Computed values

* Ba3W2O9 (space group R-3m): evGW@r²SCAN calculated E_g^dir 4.974 eV